r²SCAN gives Ti₂FeO₅ (space group #63) a ΔHf of -2.8 eV per atom. r2SCAN+rVV10 predicts that Sc2Ta2W3Re2 (space group P-3m1) has a ΔHf of 0.0 eV per atom. r²SCAN gives Nb₇SeS (space group #12) a ΔHf of -0.5 eV per atom. r²SCAN gives AlSiAs (space group #156) a ΔHf of -0.4 eV per atom. r2SCAN+rVV10 gives BaAc5Sb2TeS3 (space group P4/mmm) (no spin) a ΔHf of -1.9 eV per atom. r²SCAN predicts that TaHf₂GaO₈ (space group #44) has a ΔHf of -3.2 eV per atom. r²SCAN predicts that AgS₂O₇ (space group #15) has a ΔHf of -1.1 eV per atom. r²SCAN predicts that TiAlLaSrO₆ (space group #146) has a ΔHf of -3.5 eV per atom.